Computed values

PBEsol, quasi-harmonic to first order run on α-BeO finished: mean linear thermal expansivity at 300 K calculated with the PBEsol functional = 4.9 ×10⁻⁶ K⁻¹, mean linear CTE (300–1000 K, PBEsol) = 8.2 ×10⁻⁶ K⁻¹, average Grüneisen parameter at 300 K (PBEsol) = 0.97 [measured: linear thermal expansion coefficient 9 10⁻⁶/K (mean value), Grüneisen parameter 1.19 (298 K)]
PBEsol, quasi-harmonic to first order run on BC2CrV2 in Cmcm, #63 finished: mean linear thermal expansivity at 300 K calculated with the PBEsol functional = 5.8 ×10⁻⁶ K⁻¹, mean linear CTE (300–1000 K, PBEsol) = 7.5 ×10⁻⁶ K⁻¹, average Grüneisen parameter at 300 K (PBEsol) = 1.63
PBEsol, quasi-harmonic to first order run on scheelite-type BaO4W finished: mean linear thermal expansivity at 300 K calculated with the PBEsol functional = 12.3 ×10⁻⁶ K⁻¹, mean linear CTE (300–1000 K, PBEsol) = 13.1 ×10⁻⁶ K⁻¹, average Grüneisen parameter at 300 K (PBEsol) = 1.15, αV BT (300 K, PBEsol) = 2.26 MPa/K [measured: linear thermal expansion coefficient 4.43 10⁻⁶/K (scheelite, in the basal plane, 303 K, X-ray powder diffraction)]
PBEsol, quasi-harmonic to first order run on BiPd4Sn7 in P-43m, #215 finished: mean linear thermal expansivity at 300 K calculated with the PBEsol functional = 14.0 ×10⁻⁶ K⁻¹, mean linear CTE (300–1000 K, PBEsol) = 14.4 ×10⁻⁶ K⁻¹, average Grüneisen parameter at 300 K (PBEsol) = 2.12, αV BT (300 K, PBEsol) = 3.79 MPa/K